Calculations on monolayer PdS₂ stacked on monolayer MoTeS with HSE06 with r2SCAN's spin-orbit shift yield a computed band gap of MoTeS of 1.49 eV and a computed band gap of PdS₂ of 2.21 eV. With HSE06 + SOC, we obtain for Si/Si0.25Ge0.75 on Si0.75Ge0.25(001) a conduction-band offset (Si₀.₂₅Ge₀.₇₅ minus Si) of 0.428 eV, a valence-band offset (Si minus Si₀.₂₅Ge₀.₇₅) of -0.661 eV, a computed band gap of Si of 0.961 eV and a computed band gap of Si₀.₂₅Ge₀.₇₅ of 0.728 eV. With r2SCAN+rVV10, we obtain for Cu(111) deposited on ThO₂(110) (fluorite structure) (remark: this method failed a lab check: a work of adhesion's change between two substrates) a work of separation (WoS) of 0.950 J/m², a work of adhesion (capped at twice the metal surface energy) of 0.952 J/m² and a θc of 119 °. With r2SCAN+rVV10 with HSE06 band edges, we obtain for P63/mmc Hf3Al3C5(0001) on F-43m ZnSe(110) (remark: this method failed a lab check: a barrier's change between two metals on one substrate) an n-type barrier height of 0.949 eV and a p-type barrier height of 1.39 eV.